Calculated properties

Within RPBE on r2SCAN geometries, Zn interstitial in a-Ta$_{75}$Si$_{25}$ (relaxed from the largest voids, mean over sites) (remark: the same calculation in r2SCAN missed its lab check; a learned potential made the glass; some hops don't start from their lowest state; single hops understate the barrier to diffusion) is found to have a minimum migration energy for one hop of 0.67 eV and a solution energy at the saddle point of the lowest-barrier hop, relative to bulk Zn of 1.95 eV.

an extra Bi atom in amorphous Ta4N (relaxed from the largest voids, mean over sites) was studied in RPBE on r2SCAN geometries (remark: the same calculation in r2SCAN missed its lab check; a learned potential made the glass; single hops understate the barrier to diffusion), where its minimum migration energy for one hop equals 2.28 eV and its solution energy at the saddle point of the lowest-barrier hop, relative to bulk Bi equals 3.57 eV.